Calculations on gaseous W(CO)(NO)⁻ (singlet, anion of: carbonyl(nitrosyl)tungsten) with ωB97X-D3(BJ) yield an E_ZPE of 0.413 eV, a lowest harmonic vibrational frequency of 99 cm-1 and a highest normal-mode frequency (harmonic) of 1908 cm-1. Calculations on CCHCH(C)O* dissociation into CCHCHO* and C* on Ir(111) with RPBE//rev-vdW-DF2 yield a forward activation barrier from the adsorbed reactant of 0.55 eV. Calculations on substitutional O2 on the Se site in freestanding single-layer 1T-HfSe2 with rev-vdW-DF2 (remark: the same atoms are lower as another defect; such values missed their lab check) yield a (0/−2) charge transition level above the VBM of 0.34 eV, a (0/−2) charge transition level below the CBM of 0.22 eV and an absolute (0/-2) transition level (vacuum level = 0) of -5.35 eV. Calculations on one Cu atom on free-standing graphene with a six-atom hole (one ring) (where it lands) with r2SCAN+rVV10 (remark: this method missed its lab check) yield a perpendicular distance from the mid-plane of the sheet of 0.00 angstrom. With r2SCAN+rVV10 with PBEsol's Born charges and ε∞, we obtain for C-substituted perovskite SrTiO3 (1 C on Ti sites per 8 formula units) (stress-free, space group P1, pseudocubic axes a ≤ b ≤ c, single domain at 0 K and fixed strain) (remark: this method missed its lab check; the cell is polar, so this may be a frozen ferroelectric's response; omits the quantum motion that keeps real SrTiO3 non-polar) a static relative permittivity εr (lowest principal value) of 75.2, an intermediate principal static dielectric constant of 110 and a largest principal static dielectric constant of 121. Calculations on an unsupported (010) nanosheet comprising 2 cationic layers of antipolar Pbca-ZrO2 (10.1 x 5.3 x 5.1 Å reference cell for hkl, uncovered surfaces) with PBEsol on r2SCAN+rVV10 geometries (remark: not checked against measurements; the film left that phase as it relaxed, and what it became depends on the search) yield a surface excess energy per unit area relative to the parent crystal, averaged over both sides of 1.174 J m⁻², a ΔE vs. bulk monoclinic (P21/c) of 979.1 meV per cation and a vacuum-level difference ΔE_vac between the two sides (absolute value) of 0.00 eV. With r2SCAN, we obtain for a vacancy–Ga defect pair (Vac_Zn–Ga_Zn) in InGaZnO4 (space group P2/m) (cation-ordered structure, lowest-energy configuration for each charge state) (remark: not checked against measurements) a relaxation volume of the defect with charge -1, electron chemical potential at the VBM of -4.0 Å3, a trace of the relaxation volume tensor for q = -1, EF at the CBM of -7.2 Å3, a slope of defect formation energy vs. (001) biaxial tensile strain, charge state -1, Fermi level at VBM of -33 meV/% and a linear coefficient of E_f(ε) for uniaxial stress in the [100] direction, ε > 0 in tension, charge state -1, εF at the VBM of -3 meV/%. Calculations on the reaction [C8H11O2Si]* + Ru(tmm)(CO)3 → [C8H11O2Si]Ru(tmm)(CO)2* + CO (Ru(tmm)(CO)3 = tricarbonyl(trimethylenemethane)ruthenium) at a full inhibitor layer of trimethoxy(phenyl)silane (bound by SiPh(OMe)3 + H* → SiC8H11O2* + CH4O; 2.1 per nm²) on amorphous SiO2 with 4.1 OH per 100 Å² of surface (1.45 nm² supercell) with ωB97M-V//r2SCAN+rVV10 (remark: not checked against measurements; an unconfirmed saddle; one patch of a glass that a learned potential made; the slab has a lower form) yield a transition-state level, with the zero of energy at the separated reactants of 0.94 eV and an activation energy Ea referenced to the adsorbed state of 1.67 eV. Calculations on Ru2Si (space group Pnma) with RPBE + Boltzmann transport (remark: the same calculation in r2SCAN missed its lab check; the mean free path is too short for Boltzmann transport to be reliable) yield an electron mean free path in the a direction at 295 K, as the ρλ product over the electron-phonon resistivity of 2.59 nm, an EMFP at 295 K, ∥ b (ρλ product / phonon-limited resistivity) of 3.28 nm, an electron mean free path λ along c at 295 K, from the ρλ product and the phonon-limited resistivity of 2.86 nm, a current-weighted electron mean free path along the a axis at 295 K of 3.01 nm, a current-weighted electron mean free path along the b axis at 295 K of 3.82 nm and a λe along c (current-weighted, T = 295 K) of 3.26 nm. Calculations on gaseous NbF (name: niobium monofluoride) with ωB97X-D3(BJ) yield a r(Nb-F) of 1.885 angstrom. With optB88-vdW//rev-vdW-DF2, we obtain for the reaction Mo(N(CH3)2)* + H* → Mo* + HN(CH3)2* on Mo(110) (remark: this method puts whole depositions too far uphill) an energy of reaction with all species adsorbed separately of 0.60 eV. Calculations on an O atom (of a hydroxyl; neighbours In at 2.23 Å (which has 5 O), In at 2.26 Å (6 O), In at 2.31 Å (5 O); H at 0.995 Å; 1.0 Å from the defect) at interstitial H (charge +1; as a hydroxyl; nearest metals In at 2.6 Å, In at 2.6 Å, In at 2.7 Å, Ga at 2.8 Å and In at 3.0 Å) in amorphous In-Ga-Zn oxide (In:Ga:Zn = 4:2:3) with HSE06 ΔSCF on r2SCAN geometries (remark: a learned potential made the glass; without the cell's charged background, about 0.2 eV higher per unit of positive charge) yield an O 1s binding energy relative to the average for oxygen in the defect-free film of 1.46 eV. With LAK on r2SCAN geometries, we obtain for a Ga atom (bonded to 4 O; to 5 O without the defect; 2.30 Å from the defect) at an O vacancy (charge +2; the missing O was bonded to 1 In and 2 Ga; nearest metals Ga at 2.0 Å, In at 2.1 Å, Ga at 2.3 Å, Zn at 2.7 Å and In at 3.4 Å) in amorphous In-Ga-Zn-O (In:Ga:Zn = 3:1:1) (remark: such values missed their lab check; a learned potential made the glass) a ⁷¹Ga NMR quadrupolar coupling parameter C_Q of -13.7 MHz. Calculations on an O atom (bonded to 1 In and 3 Zn at 1.97 to 2.34 Å) in amorphous In-Ga-Zn oxide (In:Ga:Zn = 2:3:1) (defect-free, quenched sample 2) with r2SCAN with semicore states (remark: such values missed their lab check; a learned potential made the glass) yield an electric quadrupole coupling constant C_Q of the O-17 nucleus of -3.00 MHz. Calculations on the gas-phase reaction AlH2F → AlH2 + F with CCSD(T)//PBE0-D3(BJ) (remark: not checked against measurements) yield an enthalpy change for the reaction at 298 K of 663.0 kJ mol⁻¹. With r2SCAN+rVV10, we obtain for fluorinated α-Al2O3(0001), with 15.3 bridging F per nm², after replacing 4.4 O per nm² by 2 F each (1.37 nm² surface cell) (remark: a rebuilt layer, which a real surface needn't reach; from a provisional projection) an avg. ICOHP of intact Al–F/Al–O back bonds, before modification, surface Al binding 1 added F of -4.59 eV and an average ICOHP of intact back bonds to F and O after modification, for surface Al bonded to 1 added F of -4.83 eV. With PBEsol + Landauer transport, we obtain for the bcc Mo(110) / Ir2Si-terminated MnP-type IrSi(101) junction (bottom-to-top order, commensurate at 15:4 surface unit cells, ≤2.7% strain, close-packed directions aligned) (remark: the same calculation in r2SCAN missed its lab check on sharp joins of pure metals; an idealized interface; may not be converged; a lower structure may exist) an area-specific resistance of 4.30 fΩ m², an electron reflection coefficient R (mean), bottom Mo side incidence of 87.7 %, a mean interface reflection probability for electrons from the upper IrSi of 39.4 % and a Landauer–Büttiker conductance per unit area of 0.1476 ×10¹⁵ S/m². Calculations on neutral loss of PH3 on electron ionization of gaseous Ni(CO)(PH3) (products: Ni(CO)⁺ + PH3 + 2 e⁻) with CCSD(T)//ωB97X-D3(BJ) (remark: not checked against measurements; some of this molecule's thresholds have a large triples correction) yield a thermochemical onset at 0 K of 9.35 eV. Calculations on the gas-phase ion-pair formation e⁻ + GeCl2(OEt) → GeCl(OEt)⁺ + Cl⁻ + e⁻ with r2SCAN-D4//ωB97X-D3(BJ) (remark: not checked against measurements) yield a thermochemical onset at 0 K of 7.79 eV. Calculations on Mo-substitutional Os in freestanding ML 2H-MoTe2 with r2SCAN+rVV10 with spin–orbit coupling (remark: such values missed their lab check) yield a (+2/+1) charge transition level above the VBM of -0.37 eV, a (+2/+1) charge transition level below the CBM of 1.40 eV, an absolute (+2/+1) transition level (vacuum level = 0) of -5.31 eV, a (+1/0) charge transition level above the VBM of 0.28 eV, a (+1/0) charge transition level below the CBM of 0.76 eV and an absolute (+1/0) transition level (vacuum level = 0) of -4.67 eV. With r2SCAN, we obtain for a Ga atom (neighbours O at 1.87, 1.87 and 1.87 Å; nearest metal Ga at 2.90 Å; 1.61 Å from the defect) with the most spin in its sphere at an O vacancy (charge +1; the missing O was bonded to 2 Ga and 1 Zn; nearest metals Ga at 1.6 Å, Ga at 2.0 Å, Zn at 2.3 Å, Zn at 3.5 Å and Ga at 3.6 Å) in amorphous In-Ga-Zn-O (In:Ga:Zn = 1:1:2) (remark: not checked against measurements; a learned potential made the glass; this method's Ga and In couplings were 30 to 70% too small in two measured radicals; the isotropic part lacks core polarization; this form is never the stable one in HSE06) a Fermi contact term of the ⁶⁹Ga nucleus of 1762 MHz, a principal value of A(⁶⁹Ga) with the smallest magnitude of 1693 MHz, an intermediate-magnitude principal component of the gallium-69 hyperfine interaction of 1694 MHz and a largest-magnitude ⁶⁹Ga A-tensor principal component of 1899 MHz. Calculations on vacancy-compensated Sr-doped Pca2₁ ZrO2, Sr on 3.12% of cation sites and vacancies on 1.56% of O sites (-2% biaxially strained (111) film, disorder represented by a single Zr31SrO63 SQS, concerted polarization flip, polar and spacer layers exchanging roles) with r2SCAN+rVV10 yield a volume per cation site at the transition state of 33.82 Å3 and a computed bandgap (at the transition state) of 4.1 eV. With r2SCAN + a Boltzmann size-effect model, we obtain for Pd2B (space group Pnnm) ((010)-oriented single crystal, current direction [001], completely diffuse boundary scattering at the surfaces) (remark: not checked against measurements; its bulk resistivity comes from a calculation that missed its lab check) a resistivity of a 5 nm wide square wire at 295 K of 84.7 μΩ cm, a resistivity of a 10 nm wide square wire at 295 K of 52.9 μΩ cm and a resistivity of a 20 nm wide square wire at 295 K of 37.0 μΩ cm. Calculations on the recoil ejection of F from the surface of dimerized Si(100) (2×1) carrying 1.7 F atoms/nm² on former H sites of an adlayer of one H per dimer atom (outward normal impulse on an outermost fluorine atom bound to 1 surface silicon atom, 1.18 nm² simulation cell at 0 K) with r2SCAN (remark: on a coarse k-mesh that may miss the band edges) yield a computed slab band gap before the recoil of 1.64 eV. Calculations on a parallel bilayer of H-WTe2 on H-MoTe2 in AbA CaC stacking (site order bottom to top, uppercase = anion, coherently strained layers) with rev-vdW-DF2 with spin-orbit coupling (remark: not checked against measurements) yield an Ev(K) vs. top-surface vacuum level of -4.649 eV, a layer 1 character of the valence-band maximum (bottom layer = 1) of 0.00 %, a layer 2 character of the valence-band maximum (bottom layer = 1) of 100 %, a vacuum-aligned CBM at fractional position 0.60 along Γ→K (top-side vacuum reference) of -3.902 eV, a layer 1 character of the conduction-band minimum (bottom layer = 1) of 48 % and a layer 2 character of the conduction-band minimum (bottom layer = 1) of 52 %. Calculations on a vacant O site near the interface of amorphous Al2O3 on bixbyite-phase In2O3(001) (7.3 Å into the bixbyite In2O3 from interface 1, total charge +1, reaction: H in the O vacancy → the vacancy + H on a nearby anion) with HSE06 (remark: one path at one site in one model; not checked against measurements) yield an Ea (forward) of 1.67 eV, a reverse barrier of 0.80 eV and an energy of reaction (final minus initial state) of 0.87 eV. Calculations on the aqueous [Cu(C2H4NO2)(H2O)4]⁺ ion (octahedral, doublet, ligand bound by 1 amine N and 1 carboxyl O; ligand, in any protonation state: glycinate) with ωB97M-V/SMD//B3LYP-D4 with 12 explicit outer waters yield an intrinsic atomic orbital charge summed over the explicit outer waters of 0.22 e. With HSE06, we obtain for an O–vacancy defect pair (O_i–Vac_Si) in beta-Si3N4 (charge -3, spin 1/2, about Cs symmetry, nucleus: N with 2 Si at 1.61 to 1.62 Å, 2.71 Å from the atom with the most spin, mean of 2 alike) a ¹⁴N A-tensor eigenvalue of smallest magnitude of 0.97 MHz, a ¹⁴N A-tensor eigenvalue of intermediate magnitude of 0.99 MHz, a ¹⁴N HFC tensor principal value of greatest magnitude of 3.80 MHz and a core contribution to A_iso(¹⁴N) of -0.69 MHz. Calculations on a H interstitial defect (H_i) in HfSiO4 (space group I4_1/amd) (at the lowest point of the migration energy curve) with PBEsol (remark: not checked against measurements) yield a relaxation volume of the defect with charge +1, electron chemical potential at the VBM of 1.5 Å3 and a trace of the relaxation volume tensor for q = +1, EF at the CBM of 5.2 Å3. With r2SCAN+rVV10, we obtain for aniline adsorbed on a free monolayer of h-BN (adsorbed as the whole molecule, 0.74 per square nanometre) (remark: not checked against measurements) an adsorption energy, defined as E(adsorbate/surface) − E(surface) − E(free adsorbate) of -0.57 eV. Calculations on the gas-phase dissociative ionization e⁻ + HfCl4(py) → HfCl4⁺ + pyridine + 2 e⁻ (py: pyridine) with PBE0-D3(BJ)//ωB97X-D3(BJ) (remark: not checked against measurements) yield a thermochemical onset at 0 K of 12.22 eV. Calculations on Al(C2H5)2Cl* on Al-terminated RuAl(100) with optB88-vdW//rev-vdW-DF2 (remark: the same calculation in rev-vdW-DF2 missed its lab check) yield an energy of adsorption (negative = exothermic) of -1.99 eV and an E_form using solid Al and CH4, HCl and H2 gases as references of -0.49 eV.